cubic indium monophosphide (InP) (F-43m), As on In's site at the In core of the 90° Shockley partial, Burgers vector 1/6⟨112⟩, line along ⟨110⟩, glide plane (111), core structure: glide set, with the double-period reconstruction, one defect per 16.7 Å of line by r²SCAN => distance from As to its nearest atom (in the bulk, charge +1) 2.47 Å, Löwdin charge of As (in the bulk, charge +1) 0.35 e, Hirshfeld moment of As (in the bulk, charge +1) 0.09 μB